DFT results

compound & space group & method & result \\
\hline
Ba$_3$Ge$_6$O$_{12}$N$_2$ & P-3 & r2SCAN & Pugh's ratio B/G 2.19; longitudinal wave velocity 4.58 km/s; transverse sound velocity 2.44 km/s; mean acoustic wave velocity 2.73 km/s; Debye temperature θ$_D$ 328 K; κ$_{ph}$,min 0.86 W/(m·K) \\
CuTl$_2$I$_2$Cl$_2$ & I4/mmm & r²SCAN+rVV10 & volume 29.3 Å³ per atom \\
Sc8CSe3S3 & R-3m & r2SCAN & electron occupation of the 3d subshell per scandium atom 2.0; occupied Sc 3d band center relative to the Fermi level -2.99 eV; electron occupation of the 2p subshell per carbon atom 3.5; occupied C 2p band center relative to the Fermi level -2.90 eV; electron occupation of the 4p subshell per selenium atom 4.8; occupied Se 4p band center relative to the Fermi level -4.85 eV \\
Mg6AgZn2 & P-3m1 & r2SCAN & closest Mg–Ag contact distance 2.74 Å; closest Mg–Zn contact distance 2.79 Å \\
Al$_{15}$Mg$_2$La$_2$ & R-3m & r2SCAN & color coordinate L* 91; a* (CIELAB colour) -1; b* 3; chroma (C*$_{ab}$) 3 \\
KAcZnS3 & P21/m & r²SCAN+rVV10 & hole effective mass along the b axis 1.1 mₑ; hole effective mass at 8° from the a axis 4.4 mₑ; effective hole mass along a direction tilted 8° from the normal to the a–b plane 5.8 mₑ \\
K3AuS13 & P2/c & r²SCAN+rVV10 & volume 25.2 Å³ per atom \\
Sn$_3$InPt$_4$La$_2$ & P-4m2 & r2SCAN & density of states at the Fermi level with spin-orbit coupling 0.52 per eV per atom \\